[r2SCAN] Ba5Ni2 [C2/c]: nearest neighbours (Ba–Ni) = 3.05 Å
[r2SCAN] Mg2CoNiGe2 [Ibam]: nearest neighbours (Co–Ge) = 2.38 Å, nearest neighbours (Ni–Ge) = 2.41 Å, nearest neighbours (Mg–Ni) = 2.74 Å
[r2SCAN+rVV10] GeSb2Se4 [R3m]: nearest neighbours (Ge–Se) = 2.63 Å, nearest neighbours (Sb–Se) = 2.78 Å
[r2SCAN] Sc2Mg2Ag2AuTl [P-4m2]: nearest neighbours (Mg–Ag) = 2.89 Å, nearest neighbours (Sc–Ag) = 2.89 Å, nearest neighbours (Sc–Au) = 2.89 Å, nearest neighbours (Mg–Tl) = 2.99 Å
[r2SCAN] HfFeSb [F-43m]: nearest neighbours (Fe–Sb) = 2.65 Å, nearest neighbours (Hf–Fe) = 2.65 Å
[r2SCAN] Rb2AgF6 [C2/m]: nearest neighbours (Ag–F) = 1.93 Å, nearest neighbours (Rb–F) = 2.89 Å
[r2SCAN+rVV10] KGd2CuSe4 [Cmcm]: nearest neighbours (Cu–Se) = 2.45 Å, nearest neighbours (Gd–Se) = 2.84 Å, nearest neighbours (K–Se) = 3.20 Å
[r2SCAN] Sc2CuAl8 [P4/mmm]: nearest neighbours (Cu–Al) = 2.48 Å, nearest neighbours (Al–Al) = 2.76 Å, nearest neighbours (Sc–Al) = 2.88 Å